Computed values

We ran DD-r²SCANH on ferruccite (NaBF4) (Cmcm) and found that its DD-r²SCANH Eg(min. direct) − Eg(fundamental) is 0.24 eV.